Calculated properties

We ran HSE06 on molybdenum mononitride [P31c, no. 159] and found that its density of electronic states g(E) within roughly 0.4 eV on either side of the Fermi level is 0.263 states/eV per atom.

We ran HSE06 on A15 W3Si [Pm-3n] and found that its density of electronic states g(E) within roughly 0.4 eV on either side of the Fermi level is 0.351 states/eV per atom.